When AuIr [No. 221] is calculated with SCAN, the formation enthalpy is 0.71 eV atom⁻¹.
When FeBi$_{2}$TiO$_{6}$ [No. 12] is calculated with SCAN (remark: doubtful: it includes the strain energy of another functional's geometry), the formation enthalpy is -1.74 eV atom⁻¹.
When orthorhombic TaLaO$_{4}$ is calculated with LDA (remark: doubtful: it includes the strain energy of another functional's geometry), the formation enthalpy is -3.57 eV atom⁻¹.
When HfSiC$_{2}$ [No. 6] is calculated with r²SCAN (remark: doubtful: it includes the strain energy of another functional's geometry), the formation enthalpy is -0.41 eV atom⁻¹.
When ordered Hf$_{0.5}$Ti$_{0.5}$GeO$_{4}$ [No. 12] is calculated with WC (remark: doubtful: it includes the strain energy of another functional's geometry), the formation enthalpy is -2.48 eV atom⁻¹.
When In4GaSb5 [I-4m2] is calculated with LDA, the formation enthalpy is -0.11 eV atom⁻¹.
We ran LDA on Nb$_{2}$CN [No. 139] (remark: doubtful: it includes the strain energy of another functional's geometry) and found that its formation enthalpy is -1.02 eV atom⁻¹.
When SiZr$_{3}$O$_{8}$ [No. 166] is calculated with r²SCAN (remark: doubtful: it includes the strain energy of another functional's geometry), the formation enthalpy is -3.21 eV atom⁻¹.
We ran RPBE on Sn$_{5}$Si$_{7}$ [No. 8] (remark: doubtful: it includes the strain energy of another functional's geometry) and found that its formation enthalpy is 0.15 eV atom⁻¹.
We ran WC on Ni$_{2}$PtCoSi$_{4}$ [No. 6] (remark: doubtful: it includes the strain energy of another functional's geometry) and found that its formation enthalpy is -0.62 eV atom⁻¹.
When MgZnO2 [P3m1] is calculated with GGA-PBE, the formation enthalpy is -2.05 eV atom⁻¹.
We ran GGA-PBEsol on Mg2SnSiO6 [R3] and found that its formation enthalpy is -2.50 eV atom⁻¹.
We ran SevenNet-0 (machine-learned potential) on Mg4CuO5 [I4/mmm] and found that its formation enthalpy is -2.27 eV atom⁻¹.
We ran WC on BiSnCuAg [No. 156] (remark: doubtful: it includes the strain energy of another functional's geometry) and found that its formation enthalpy is 0.03 eV atom⁻¹.
We ran r²SCAN on TaWRe2P4 [Amm2, orthorhombic] and found that its formation enthalpy is -0.42 eV atom⁻¹.
When Pb4SSeTe2 [P3m1] is calculated with r²SCAN, the formation enthalpy is -0.43 eV atom⁻¹.
We ran MACE-MPA-0 (machine-learned potential) on MgCuO2 [P4mm, tetragonal] (remark: doubtful: it includes the strain energy of another functional's geometry) and found that its formation enthalpy is -1.48 eV atom⁻¹.
We ran PBEsol+D3(BJ) on Ga4Se3S [P3m1] (remark: doubtful: it includes the strain energy of another functional's geometry) and found that its formation enthalpy is -0.56 eV atom⁻¹.
We ran r2SCAN+D3(BJ) on Ti$_{2}$CS$_{2}$ [No. 139] and found that its formation enthalpy is -0.95 eV atom⁻¹.
When half-Heusler FeNbSb is calculated with GGA-PBEsol, the formation enthalpy is -0.42 eV atom⁻¹.
When Au$_{2}$BaSe$_{4}$ [No. 88] is calculated with MACE-MPA-0 (machine-learned potential) (remark: doubtful: it relaxed to a cell whose proportions differ from the given one's by over 8%), the formation enthalpy is -0.60 eV atom⁻¹.
We ran GGA-PBE on AgHfGe [No. 139] (remark: doubtful: it includes the strain energy of another functional's geometry) and found that its formation enthalpy is -0.34 eV atom⁻¹.
We ran GGA-PBEsol on HfGeSi$_{2}$O$_{8}$ [No. 82] and found that its formation enthalpy is -2.60 eV atom⁻¹.
We ran LAK on LaLuAl2O6 [P4/mmm] (remark: doubtful: it includes the strain energy of another functional's geometry) and found that its formation enthalpy is -3.54 eV atom⁻¹.
We ran PBE+D3(BJ) on ordered AlP$_{0.5}$As$_{0.5}$ [No. 8] (remark: doubtful: it includes the strain energy of another functional's geometry) and found that its formation enthalpy is -0.49 eV atom⁻¹.
When MoSTe [No. 6] is calculated with PET-OMAD-S (machine-learned potential) (remark: doubtful: it includes the strain energy of another functional's geometry), the formation enthalpy is -0.57 eV atom⁻¹.
When MoHfO$_{5}$ [No. 12] (Cm atomic arrangement with 86% mixed pairs) is calculated with LDA (remark: doubtful: it includes the strain energy of another functional's geometry), the formation enthalpy is -2.94 eV atom⁻¹.
When a nanosheet of PbBr$_{2}$ is calculated with r²SCAN, the formation enthalpy is -1.16 eV atom⁻¹.
We ran LDA on ordered K$_{0.5}$Li$_{0.5}$S [No. 194] (remark: doubtful: it includes the strain energy of another functional's geometry) and found that its formation enthalpy is -1.00 eV atom⁻¹.
When Mg$_{2}$AsI [No. 160] is calculated with GGA-PBE (remark: doubtful: it includes the strain energy of another functional's geometry), the formation enthalpy is -0.65 eV atom⁻¹.
When ordered Si$_{0.5}$Ge$_{0.25}$Sn$_{0.25}$ [No. 156] is calculated with GGA-PBEsol, the formation enthalpy is 0.11 eV atom⁻¹.
We ran GGA-PBEsol on ordered In$_{0.5}$Ga$_{0.5}$Bi [No. 115] and found that its formation enthalpy is 0.07 eV atom⁻¹.